Calculated properties

Compound	Symmetry	Functional	Electron effective mass [m_e]
CsPbScF6	P312	r2SCAN	1.70
Ba2ZnAsP	Pmmn	r²SCAN+rVV10	0.45
Zn2Ge2AsP3	C2	r2SCAN	0.34
C10H11ClO2	P-1	r²SCAN+rVV10	3.00
SnPaGaO6	P-31c	r2SCAN	34.00
AmHfB2O6	R-3c	r2SCAN	0.57
CsCuCrCl6	C2	r²SCAN+U+rVV10	25.00
Cr2Mn4MgO12	C2	r²SCAN+U+rVV10	3.60
SnBiTlS3	P21/m	r²SCAN+rVV10	0.23
CuAu-ordered Ga2SbAs	P-4m2	r²SCAN+rVV10	0.05
PaKRb2Se4	P2/m	r²SCAN+rVV10	8.10
WTl4O5	I4/m	r2SCAN	0.93